Formula  System  Method  Remark  Result
Rh(100) with adsorbed AlCl₂  -  rev-vdW-DF2  this method missed its lab check; some starts fell apart, so it may be short-lived  formation energy, ΔE_form, using solid Al, HCl gas and H₂ gas as references -4.30 eV
HCOO adsorbed on Mo(110) with a precoverage of 3.6 PF₃ nm⁻²  slab area 1.12 × 10⁻¹⁴ cm² per cell  rev-vdW-DF2  this method missed its lab check on clean surfaces  formation energy (gas-phase references: H₂O, CH₄, H₂) -0.28 eV; shift in adsorption energy vs. the clean surface (positive if weaker) -0.12 eV
CH₂CH₂OH adsorbed on Ru(0001) with a precoverage of 2.0 CH₂CHCHCH₂ nm⁻²  slab area 1.02 × 10⁻¹⁴ cm² per cell  rev-vdW-DF2  this method missed its lab check on clean surfaces  formation energy (gas-phase references: CH₄, H₂O, H₂) 1.44 eV; shift in adsorption energy vs. the clean surface (positive if weaker) 0.25 eV
atomic H adsorbed on Ir(111) precovered with 3.7 N per nm²  1.61 nm² cell  RPBE//rev-vdW-DF2  the same calculation in rev-vdW-DF2 missed its lab check on clean surfaces  E_form (ref. H₂(g)) -0.32 eV
Ni(CH₃NC(CH₃)NCH₂) adsorbed on Al-terminated Ni₂Al₃(101̄1)  -  r2SCAN+rVV10//rev-vdW-DF2  the same calculation in rev-vdW-DF2 missed its lab check  energy of formation from Ni(s), CH₄(g), NH₃(g) and H₂(g) 2.89 eV
Cl_O in low-density a-InGaZnO₄ (5.53 g/cm³)  O site with original O–In bond lengths of 2.14, 2.18, 2.25 and 2.26 Å, E_F at the CBM, referenced to ½Cl₂ and ½O₂  DD-PBE0  a learned potential made the glass; not checked against measurements; one site in one model  energy required to form the defect in charge state +1 0.96 eV
Si-terminated NiSi₂(111) with 13.0 Si per nm² preadsorbed plus adsorbed atomic H  slab area 1.15 × 10⁻¹⁴ cm² per cell  optB88-vdW//rev-vdW-DF2  the same calculation in rev-vdW-DF2 missed its lab check on clean surfaces  E_form (ref. H₂(g)) -0.35 eV; shift in adsorption energy vs. the clean surface (positive if weaker) -0.05 eV
SiH3SiH2 adsorbed on Ru/Si-terminated CsCl-type RuSi(110) precovered with 3.1 PF3 per nm²  slab area 0.97 × 10⁻¹⁴ cm² per cell  optB88-vdW//rev-vdW-DF2  the same calculation in rev-vdW-DF2 missed its lab check on clean surfaces; an adsorbate has partly split  formation energy relative to SiH₄(g) and H₂(g) -1.78 eV
Zr(C2H4)CpCl2 adsorbed on Al-terminated D023-ZrAl3(110)  -  r2SCAN+rVV10//rev-vdW-DF2  the same calculation in rev-vdW-DF2 missed its lab check  energy of formation from Zr(s), CH₄(g), HCl(g) and H₂(g) 2.29 eV
N-vacancy defect near the interface between Si₃N₄ and Si(111)  5.4 Å deep in amorphous Si₃N₄ measured from interface 1, site bonded to 3 Si atoms, Fermi level at the VBM of Si, N₂ molecules as reservoir  HISS  one site in one model; the defect moves or rebonds away from this site; not checked against measurements  formation energy of the -1 charge state 4.51 eV
H adatom on Al/Ni-terminated NiAl(110) with 3.2 CH₂CHCH₂ per nm² preadsorbed  slab area 0.94 × 10⁻¹⁴ cm² per cell  rev-vdW-DF2  this method missed its lab check on clean surfaces; the layer rearranges into a lower form than its reference  E_form (ref. H₂(g)) -0.39 eV; shift in adsorption energy vs. the clean surface (positive if weaker) -0.08 eV
adsorbed CHCHCCC on the Al/Cu-terminated (001) facet of the η2 phase of CuAl (lattice parameters a > c > b)  -  optB88-vdW//rev-vdW-DF2  the same calculation in rev-vdW-DF2 missed its lab check  formation energy relative to CH₄(g) and H₂(g) 7.33 eV